compound & space group & case & method & volume [Å³ per atom] \\
\hline
PbSi3CGe3 & R3m & - & GFN1-xTB (tight binding) & 21.6 \\
MgNbGa2 & P4/mmm & - & PET-OMAD-S (machine-learned potential) & 16.2 \\
FrCs$_{3}$Br$_{4}$ & Cmmm, no. 65 & -0.75% biaxial strain parallel to (010) & PET-MAD-S 1.6+D3(BJ) (machine-learned potential) & 47.9 \\
Mg$_{3}$Ir$_{2}$PtIn$_{3}$ & P-62m, no. 189 & - & MS-PBEl & 17.6 \\